First-principles data

* monoclinic HfO2 in P21/c, S on O's site next to W on Hf's site, charge +1, spin 1/2, on the O site with 4 Hf at a mean 2.20 Å, about C1 symmetry: DD-PBE0 on HSE06 geometries total spin population on the Hf atoms 0.04 electrons, total spin population on the O atoms 0.19 electrons, total spin population on the S atoms 0.03 electrons, total spin population on the W atoms 0.73 electrons